| formula | system | functional | remark | NQCC C_Q for ¹⁷O [MHz] |
|---|---|---|---|---|
| underdense amorphous InGaZnO₄ of density 5.24 g/cm³ | O atom (bonded to 1 In, 2 Ga and 1 Zn; to 2 Ga and 1 Zn without the defect; 2.77 Å from the defect) at an O vacancy (charge +2; the missing O was bonded to 2 In and 1 Zn; nearest metals In at 2.0 Å, In at 2.1 Å, Zn at 2.3 Å, Ga at 3.1 Å and Zn at 3.2 Å) | LAK on r2SCAN geometries | such values missed their lab check; a learned potential made the glass; includes a lasting rearrangement of the glass; the sign means little, as η is near 1 | -2.19 |